First-principles data

Formula	Case	Method	Result
PbAt2	sheet, two layers, parallel, At over a deeper At	HSE12	theoretical E_g (direct) 2.764 eV
Sb2S2Te	two-dimensional structure, parallel-stacked bilayer, S on top of S	HSE06+D3	theoretical E_g (direct) 1.542 eV; interlayer binding energy E_b of the two sheets 0.140 J/m²